{"formula": "Ga2InN3(100)", "sg": "Cmc2_1, no. 36", "case": "5.0 Å film", "xc": "TPSS", "ionization potential (IP) [eV]": 5.89}
{"formula": "hcp Ti(0001)", "case": "20.4 Å film", "measured": "Ti (P63/mmc): mean surface energy 1.7 J/m²", "xc": "MEAM (force field)", "surface energy [J/m2]": 2.14}
{"formula": "ordered GaP0.5As0.5(100)", "sg": "P-4m2, no. 115", "case": "5.9 Å film", "xc": "PBEsol+D3", "ionization potential (IP) [eV]": 5.03}
{"formula": "tetragonal NbLaO4", "case": "point defect Va_La (q = 0), 24-atom cell, from the pure elements", "xc": "WC", "defect formation energy [eV]": 14.81}
{"formula": "ordered Si1.5Ge1.5N4", "sg": "C2, no. 5", "xc": "r2SCAN", "mean atomic volume [Å3/atom]": 10.4}
{"formula": "β-Si3N4", "sg": "P6_3/m, no. 176", "case": "point defect Va_N (q = 0) (site 2 of 2), 28-atom cell", "measured": "undoped Si3N4 (amorphous): band gap 5.0 eV (298 K)", "xc": "PBE+D3(BJ)", "calculated widest band gap in the vicinity of the Fermi level [eV]": 1.072, "calculated E_LUMO − E_HOMO [eV]": 0.000}
{"formula": "orthorhombic tridymite (SiO2)", "sg": "C222_1, no. 20", "case": "point defect Va_O (q = 0) (site 2 of 3), 36-atom cell, Si-rich", "xc": "PBE", "remark": "doubtful: it includes the strain energy of another functional's geometry", "defect formation energy [eV]": 0.60}
{"formula": "Rb2ClBr", "sg": "P4/mmm", "case": "(110) surface, 5.8 Å film", "xc": "PW91", "remark": "doubtful: it includes the strain energy of another functional's geometry", "surface energy [J/m2]": 0.16}